Li2WO4 (Fd-3m) by r2SCAN meta-GGA → net spin moment 0.0 μB per atom
Nb3V8S21 (P-3) by r2SCAN meta-GGA (remark: the magnetic order is undecided) → net spin moment 0.0 μB per atom
BiCuOI₂ (R3m) by HSE06+D3 → net spin moment 0.0 μB per atom
La₂Pt₅Bi₃ (Ibam) by r2SCAN meta-GGA → net spin moment 0.0 μB per atom
Hf4Tl2GaN2 (P-6m2) by r2SCAN meta-GGA → net spin moment 0.0 μB per atom
BaRh₅P₃ (P4/nmm) by r2SCAN meta-GGA → net spin moment 0.0 μB per atom
NiVO₄ (P-1) by r²SCAN+U → net spin moment 0.0 μB per atom
KMgP (P4/nmm) by HSE06 hybrid DFT → net spin moment 0.0 μB per atom
TiV₂W₄Tl (I4/mmm) by r2SCAN meta-GGA → net spin moment 0.0 μB per atom
LiRh₂O₄ (P2₁/c) by r2SCAN meta-GGA → net spin moment 0.0 μB per atom
Ra₄Sr₃O₂(O₂)₅ (C2/c) by HSE06 hybrid DFT → net spin moment 0.0 μB per atom
beta-Zn₂V₂O₇ (C2/m) by r²SCANh → net spin moment 0.0 μB per atom
KU₂Pt₄ (Immm) by r2SCAN meta-GGA → net spin moment 0.0 μB per atom
GaAl3 (P63/mmc) by r2SCAN meta-GGA → net spin moment 0.0 μB per atom
CsTi₁₅AlSn₄Bi₄ (P-6m2) by r²SCAN+rVV10 (remark: the magnetic order is undecided) → net spin moment 0.1 μB per atom
ordered Hg₀.₅Cd₀.₅Sn₀.₅Ge₀.₅As₂ (I-4) by r²SCAN+rVV10 → net spin moment 0.0 μB per atom